First-principles data

Crystal & Space group & Case & Theory & Remark & Result \\
\hline
4H-Ge & P63/mmc & In substituting for Ge (site 1 of 2), 1 in 32 & rev-vdW-DF2 & doubtful: it includes the strain energy of another functional's geometry & substitutional energy 0.62 eV \\
zinc-blende copper(I) chloride & - & (110) surface, 7.5 Å film & r²SCAN+D3(BJ) & - & ionization potential 5.40 eV \\
fcc lanthanum trihydride & - & (110) surface, 7.8 Å film & r2SCAN & - & surface energy γ 0.75 J m⁻² \\
monoclinic Mo6C5 & C2/m & - & PET-OMAD-S (machine-learned potential) & without LO-TO splitting & maximum zone-center phonon frequency (no LO-TO splitting) 718 1/cm \\